DFT results

Formula  Symmetry  Case  Theory  Remark  Result
R-3m TlBiS2(10-11) on P42/mnm SnO2(100)  -  -  r2SCAN+rVV10 with HSE06 band edges  this method missed its lab check  conduction offset (film less substrate) 0.36 eV
Au3La3Sb4  I-43d  -  r2SCAN+rVV10  -  field gradient Vzz (Au) -2.65 ×10²¹ V/m²; field gradient's asymmetry (Au) 0.00
BiHgAs  P3m1  -  r2SCAN+rVV10  -  field gradient Vzz (As) -0.12 ×10²¹ V/m²; quadrupole coupling size (As) 0.924 MHz; highest NQR line (As) 0.462 MHz
Zr3CoP2  P21/m  -  r²SCAN  -  plasma frequency 2.04 eV; rms Fermi velocity 2.42 ×10⁵ m/s; resistivity times mean free path 30.1 ×10⁻¹⁶ Ω m²; lowest plasma frequency 1.47 eV; highest plasma frequency 2.75 eV; resistivity times mean free path along best axis 17.5 ×10⁻¹⁶ Ω m²
CsCuZrSe3  Cmcm  -  HSE06+SOC  -  undoped Seebeck coefficient (900 K) 60 μV/K
NiFe2B2  Cmmm  -  r2SCAN+SOC  -  orbital moments (spins along a, Fe) 0.038 μB; orbital moments (spins along c, Fe) 0.045 μB
PtNiFe4  Pmmm  -  r²SCAN  -  field gradient Vzz (Pt) -8.78 ×10²¹ V/m²; field gradient's asymmetry (Pt) 0.80
InIrBa4  C2/c  193Ir Mössbauer spectrum  r²SCAN  -  quadrupole splitting (Ir) -3.51 mm/s; field gradient Vzz (Ir) -21.9 ×10²¹ V/m²; field gradient's asymmetry (Ir) 0.50
PdAgF6  P-1  neutral V_Pd defect, Pd-rich regime  r²SCAN  ends as Ag on Pd's site beside a vacancy of Ag  formation energy 6.8 eV
K2BaNpTe4  P2/m  -  r2SCAN+rVV10  -  energy above hull 65 meV/atom
Co3K6Cl14  P1  -  r2SCAN+U+rVV10  -  other spins edge below the valence band top 0.28 eV; other spins edge above the conduction band bottom 3.27 eV
P-4m2 CdZnTe2(112) [zincblende (110)] on P42/mnm FeGa3(101)  -  -  r2SCAN+rVV10  -  work of separation 1.32 J/m²; shortest distance across 2.53 Å; interface dipole 0.50 eV
CaMg9Au2  I41/amd  -  r²SCAN  -  quadrupole coupling size (Au) 133 MHz; highest NQR line (Au) 68.4 MHz
Co7Nb2  Fmmm  -  r2SCAN+SOC  -  magnetic anisotropy constant 0.93 MJ/m³; magnetic anisotropy energy 0.091 meV per magnetic atom; magnetic anisotropy field 2.2 T; magnetic hardness parameter 1.04; bound on the energy product 217 kJ/m³
HgNa2OBr2  Cmcm  -  r2SCAN+rVV10  -  field gradient Vzz (Hg) -62.5 ×10²¹ V/m²; field gradient's asymmetry (Hg) 0.03
OsCoSrO6  P312  -  r2SCAN+U  -  field gradient's asymmetry (Co) 0.36
AuGeSb  C2  -  r2SCAN+rVV10  -  field gradient Vzz (Au) 39.4 ×10²¹ V/m²; field gradient's asymmetry (Au) 0.08; quadrupole coupling size (Au) 521 MHz; highest NQR line (Au) 261 MHz
Pt4TiMg3  P4/mmm  -  r²SCAN  -  lowest plasmon 15.94 eV
AlGaInSb3  Imm2  O_Sb defect, Wyckoff site 2b, x = 0, y = 0.5, z = 0.59  HSE  -  transition level above valence band (+1/-1) 0.31 eV; transition level below conduction band (+1/-1) 0.64 eV
AuBaP  P6_3/mmc  -  r2SCAN+rVV10  -  quadrupole coupling size (Au) 747 MHz; highest NQR line (Au) 374 MHz
Bi4IrBr2  C2/m  -  r2SCAN+rVV10  -  field gradient Vzz (Ir) 6.11 ×10²¹ V/m²; field gradient's asymmetry (Ir) 0.56; quadrupole coupling size (Ir) 121 MHz; highest NQR line (Ir) 63.4 MHz
MgTi2O5 (magnesium dititanate)  C2/c  -  r²SCAN  -  electron polaron mass 8.7 m_e; hole polaron mass 7.7 m_e
AgBa6As  P-31c  -  r²SCAN  -  field gradient's asymmetry (Ba) 0.23; field gradient Vzz (Ag) -0.07 ×10²¹ V/m²; field gradient's asymmetry (Ag) 0.00
wurtzite BP  P63mc  O on P's site  DD-RSH-CAM  -  transition level above valence band (0/-1) 1.55 eV; transition level below conduction band (0/-1) 0.19 eV
IrMgF6  P312  -  r²SCAN  -  rms displacement at 298 K (Mg, c) 0.082 Å; rms displacement at 298 K (Mg, perpendicular to c) 0.090 Å; rms displacement at 298 K (Ir, c) 0.072 Å; rms displacement at 298 K (Ir, perpendicular to c) 0.076 Å; rms displacement at 298 K (F, c) 0.110 Å; rms displacement at 298 K (F, perpendicular to c) 0.106 Å
MgBi2O4  C2/m  Bi_Mg defect  r2SCAN with HSE06 band edges  further charges may be stable  classical barrier to nonradiative capture (electron capture at charge +3) 0.09 eV
CaPtAuGe2  P4/nmm  -  r²SCAN  -  field gradient Vzz (Au) -2.15 ×10²¹ V/m²; field gradient's asymmetry (Au) 0.00; quadrupole coupling size (Au) 28.4 MHz; highest NQR line (Au) 14.2 MHz
NpHo2Rb2Se6  C2/m  -  r2SCAN+rVV10  4f levels left out  formation energy with spin-orbit coupling -1.914 eV/atom
hexagonal La2O3  P-3m1  W on La's site, in the growth that favours it most  r2SCAN with HSE06 band edges  further charges may be stable  formation energy with Fermi level at valence band top (charge +3) -7.35 eV; formation energy with Fermi level at valence band top (charge +2) -3.95 eV; formation energy with Fermi level at valence band top (charge +1) -0.23 eV; formation energy with Fermi level at valence band top (charge 0) 3.41 eV; formation energy with Fermi level at valence band top (charge -1) 7.66 eV; formation energy with Fermi level at valence band top (charge -2) 12.08 eV
ordered Sn0.5Ge0.5Te  Pm  -  r2SCAN+rVV10  -  rms displacement at 298 K (Sn, a) 0.119 Å; rms displacement at 298 K (Sn, b) 0.116 Å; rms displacement at 298 K (Sn, c) 0.120 Å; rms displacement at 298 K (Ge, a) 0.133 Å; rms displacement at 298 K (Ge, b) 0.138 Å; rms displacement at 298 K (Ge, c) 0.128 Å
Ca2RuIrGe2  Ibam  193Ir Mössbauer spectrum  r²SCAN  -  quadrupole splitting (Ir) 2.49 mm/s; field gradient Vzz (Ir) 14.0 ×10²¹ V/m²; field gradient's asymmetry (Ir) 0.99
Rh2RuCr  Pmm2  -  r2SCAN+SOC  -  orbital moments (spins along b, Cr) 0.009 μB; orbital moments (spins along c, Cr) 0.007 μB